Calculated properties

With CCSD(T)//ωB97X-D3(BJ), we obtain for the gas-phase dissociative electron attachment e⁻ + AlMe3(thf) → AlMe2(thf)⁻ (as loosely held pieces) + CH3 (thf: tetrahydrofuran) (remark: not checked against measurements) an E_th (thermochemical, 0 K) of 3.30 eV.
With CCSD(T)//ωB97X-D3(BJ), we obtain for dissociative electron ionisation of an isolated GeCl3(OSiH3) molecule giving neutral GeCl2(OSiH3), Cl⁺ and 2 outgoing electrons (remark: not checked against measurements) an E_th (thermochemical, 0 K) of 16.85 eV.
Calculations on the gas-phase dissociative ionization e⁻ + InMe(OSiMe3) → InMe + OSiMe3⁺ (rearranged) + 2 e⁻ with CCSD(T)//ωB97X-D3(BJ) (remark: not checked against measurements) yield an E_th (thermochemical, 0 K) of 8.74 eV.
Calculations on the MnCl(CO)2⁺ + CO + 2e⁻ channel in electron ionization of gas-phase MnCl(CO)3 with CCSD(T)//ωB97X-D3(BJ) (remark: not checked against measurements; a large triples correction) yield an E_th (thermochemical, 0 K) of 8.03 eV.
Calculations on the gas-phase dissociative ionization e⁻ + SnH2(NMe2) → SnH2 + NMe2⁺ (rearranged) + 2 e⁻ with B2GP-PLYP-D3(BJ)//ωB97X-D3(BJ) (remark: not checked against measurements) yield an E_th (thermochemical, 0 K) of 7.37 eV.
Calculations on the gas-phase dissociative ionization e⁻ + Co(CO)2(NO)(thf) → Co(CO)2(thf)⁺ + NO + 2 e⁻ (thf: tetrahydrofuran) with ωB97M-V//ωB97X-D3(BJ) (remark: not checked against measurements; spin-contaminated) yield an E_th (thermochemical, 0 K) of 7.17 eV.
With B2GP-PLYP-D3(BJ)//ωB97X-D3(BJ), we obtain for the gas-phase dissociative electron attachment e⁻ + NbCl4(NEtMe) → NbCl4 + NEtMe⁻ (remark: not checked against measurements) an E_th (thermochemical, 0 K) of 2.20 eV.
Calculations on dissociative ionization of gaseous AuCl(PF3) by electron impact to give AuCl + PF3⁺ + 2 e⁻ with CCSD(T)//ωB97X-D3(BJ) (remark: not checked against measurements) yield an E_th (thermochemical, 0 K) of 13.71 eV.
Calculations on the gas-phase dissociative ionization e⁻ + SbH2(OtBu) → SbH(OtBu) + H⁺ + 2 e⁻ with PBE0-D3(BJ)//ωB97X-D3(BJ) (remark: not checked against measurements) yield an E_th (thermochemical, 0 K) of 16.24 eV.
Calculations on the gas-phase dissociative ionization e⁻ + SiCl3(iPr-amd) → SiCl3⁺ + iPr-amd + 2 e⁻ (iPr-amd: N,N'-diisopropylacetamidinato) with r2SCAN-D4//ωB97X-D3(BJ) (remark: not checked against measurements) yield an E_th (thermochemical, 0 K) of 11.87 eV.
Calculations on the gas-phase ion-pair formation e⁻ + PtHMe(cod) → PtMe(cod)⁺ + H⁻ + e⁻ (cod: 1,5-cyclooctadiene) with r2SCAN-D4//ωB97X-D3(BJ) (remark: not checked against measurements) yield an E_th (thermochemical, 0 K) of 8.69 eV.
With B2GP-PLYP-D3(BJ)//ωB97X-D3(BJ), we obtain for the gas-phase dissociative electron attachment e⁻ + TeH(NEt2) → TeH + NEt2⁻ (remark: not checked against measurements) an E_th (thermochemical, 0 K) of 0.98 eV.
Calculations on the gas-phase dissociative electron attachment e⁻ + Sn(Me-amd)2 → Sn(Me-amd) + Me-amd⁻ (Me-amd: N,N'-dimethylacetamidinato) with r2SCAN-D4//ωB97X-D3(BJ) (remark: not checked against measurements) yield an E_th (thermochemical, 0 K) of 1.35 eV.
Calculations on the gas-phase dissociative ionization e⁻ + W(CO)5(SMe2) → W(CO)5⁺ + Me2S + 2 e⁻ with r2SCAN-D4//ωB97X-D3(BJ) (remark: not checked against measurements) yield an E_th (thermochemical, 0 K) of 10.15 eV.
With B2GP-PLYP-D3(BJ)//ωB97X-D3(BJ), we obtain for the gas-phase ion-pair formation e⁻ + RhCp(vtms) → Rh(vtms)⁺ (rearranged) + Cp⁻ + e⁻ (vtms: vinyltrimethylsilane) (remark: not checked against measurements) an E_th (thermochemical, 0 K) of 8.09 eV.
With CCSD(T)//ωB97X-D3(BJ), we obtain for the gas-phase ion-pair formation e⁻ + TiCpF2 → TiCpF⁺ + F⁻ + e⁻ (remark: not checked against measurements) an E_th (thermochemical, 0 K) of 9.38 eV.